F_i in ZrC (zirconium carbide) (Fm-3m) (alternative low-energy site, F kicks out a host C atom and occupies its site, coordinated by 6 Zr and 1 C, 0.21 Å from the nearest ideal C position, with host C displaced off-lattice) was studied in r2SCAN (remark: not checked against measurements), where its energy above the r2SCAN ground-state configuration (F coordinated by 6 Zr and 1 C, host C displaced from its lattice position, ZPE not included) equals 0.13 eV.

Sr-substituted polar orthorhombic ZrO2 with Sr on 3.12% of cation sites, having compensating vacancies on 1.56% and uncompensated vacancies on 3.12% of its O sites (zero stress, single Zr31SrO61 SQS, homogeneous polarization switching via Pbcm, O ions crossing the cation planes) was studied in r2SCAN (remark: not checked against measurements), where its transition-state energy for polarization switching, relative to the initial polar state equals 137.6 meV per formula unit, its energy of the switched state relative to the initial state, with the dopant sites unchanged equals 12.2 meV per formula unit and its switched charge density along c divided by two (Ps) equals 66.0 μC/cm2.

An In atom (bonded to 6 O at 2.14 to 2.26 Å) in amorphous oxide of In and Zn in the atomic ratio 1:1 (sample 5, generated by quenching, no defect introduced) was studied in LAK on r²SCAN geometries (remark: such values missed their lab check, which had only other elements; a learned potential made the glass), where its indium-115 quadrupolar coupling C_Q equals -80 MHz.

Within r²SCAN+rVV10, a surface O atom (bonded to 2 Hf, and to In of the adsorbate; 0.7 Å below the adsorbate-free surface's top heavy atom) beside the adsorbed product of the step O-H* + InMe3 → O-InMe2* + CH4 on surface-hydroxylated m-HfO2(-111) (2.3 OH_t and 2.3 OH_br per nm²) (θ = 0.76 nm⁻²) (remark: the product may have lower forms) is found to have a length of the shortest oxygen–hafnium bond of 2.05 Å, an O-Hf bond length (max) of 2.07 Å and a surface–adsorbate O–In bond length of 2.14 Å.

Within r²SCAN+rVV10//rev-vdW-DF2, the reaction ZrCpCl3* + SiH3* → ZrCpCl2* + SiH3Cl* on Si-terminated ZrSi2(021) (axes c < a < b) (remark: this method puts whole depositions too far uphill) is found to have a reaction energy for separately adsorbed reactants and products of 0.59 eV.

5-layer WS2 with stacking order AbA-CaC-AbA-BcB-CbC (stacking listed bottom to top, anions in uppercase) was studied in rev-vdW-DF2 (remark: not checked against measurements; this method probably binds layers somewhat too strongly), where its layer-layer binding energy per vdW interface equals 22.63 meV Å⁻².

A Zn atom (bonded to 5 O; 3.85 Å from the defect) at interstitial H (charge +1; as a hydroxyl; nearest metals Zn at 2.4 Å, Zn at 2.4 Å, In at 2.6 Å, Ga at 2.7 Å and In at 2.9 Å) in amorphous In-Ga-Zn oxide (In:Ga:Zn = 5:1:6) was studied in r2SCAN (remark: such values missed their lab check; a learned potential made the glass), where its zinc-67 quadrupolar coupling C_Q equals -21.6 MHz and its asymmetry parameter η of the electric field gradient tensor equals 0.80.

solid Zn2(S2CNEt2)2(Et)2 (molecular crystal, space group P21/c, Z = 2 in the primitive cell) was studied in rev-vdW-DF2 (remark: this method missed its lab check on differences between like compounds; melting and decomposition are ignored; this method overstates metal-organics' vapor pressures, on average over tenfold; this functional's sublimation energies depend on the pseudopotentials), where its log10(p_vap/Pa) at 100 °C equals 0.5.